c-In2O3, Zn-for-In substitution (Zn_{In}), charge +1, spin 1, on the In site with 6 O at a mean 2.19 Å, about C2 symmetry, nucleus: In with 6 O at 2.13 to 2.29 Å, 4.79 Å from the atom with the most spin, mean of 2 alike by DD-PBE0 on HSE06 geometries (remark: a lower, rearranged state exists) => N↑ − N↓ in the atom's Voronoi cell 0.000 electrons
alpha-quartz SiO2 (P3221), P on Si's site next to a vacancy of Si, charge 0, spin 1/2, about C1 symmetry, nucleus: Si with 4 O at 1.60 to 1.69 Å, 2.44 Å from the atom with the most spin by hybrid DFT (HSE06) => N↑ − N↓ in the atom's Voronoi cell 0.005 electrons, spin-up minus spin-down s occupation in the atom's PAW sphere -0.001 electrons, N_d↑ − N_d↓ in the atom's PAW sphere 0.003 electrons
monoclinic HfO2 (P21/c), Al on Hf's site next to interstitial F, charge -1, spin 1/2, about C1 symmetry, nucleus: O with 3 Hf at 2.06 to 2.13 Å, 2.49 Å from the atom with the most spin by r2SCAN on HSE06 geometries (remark: this charge is never the stable one) => N↑ − N↓ in the atom's Voronoi cell 0.041 electrons
Si, Al–Ni complex (Al_{Si}–Ni_{i}), charge 0, spin 1/2, about Cs symmetry, nucleus: Si with 1 Ni at 2.32 Å and 4 Si at 2.35 to 2.45 Å, 2.32 Å from the atom with the most spin by PBEsol on HSE06 geometries => N↑ − N↓ in the atom's Voronoi cell 0.050 electrons